Formula, Symmetry, System, Method, Remark, Result
Ti2AlN (titanium aluminum nitride), P63/mmc, "vacancy-mediated vanadium diffusion, on Al's site, paired with a vacancy of Al", r2SCAN, -, Bader charge of V (in the lowest state) -0.41 e; magnetic moment of V (in the lowest state) 1.85 μB; relaxation volume (in the lowest state) 0.1 Å³; shortest V-Ti distance (in the lowest state) 2.82 Å; shortest V-Al distance (in the lowest state) 2.93 Å
V at an Ti site in a-Ti47N33O20, -, mean over sites, r2SCAN, a learned potential made the glass, Bader charge of V 1.42 e; Bader volume of V 9.3 Å³; magnetic moment of V 0.9 μB; distance from V to its nearest atom 1.99 Å
Ta2N (tantalum nitride), P-31m, "vacancy-mediated vanadium diffusion, on Ta's site, paired with a vacancy of Ta", r2SCAN, -, Bader charge of V (in the lowest state) 0.91 e; magnetic moment of V (in the lowest state) 0 μB; relaxation volume (in the lowest state) -7.8 Å³; shortest V-N distance (in the lowest state) 2.07 Å
Mo3Al, Pm-3n, V on Mo's site, r2SCAN, -, Bader charge of V 0.69 e; magnetic moment of V 0 μB; relaxation volume -2.1 Å³; shortest V-Mo distance 2.44 Å; shortest V-Al distance 2.74 Å
TaN (tantalum nitride), P-62m, interstitial vanadium diffusion, r2SCAN, -, Bader charge of V (in the lowest state) 0.84 e; magnetic moment of V (in the lowest state) 0 μB; relaxation volume (in the lowest state) 13.1 Å³; shortest V-N distance (in the lowest state) 2.20 Å; shortest V-Ta distance (in the lowest state) 2.28 Å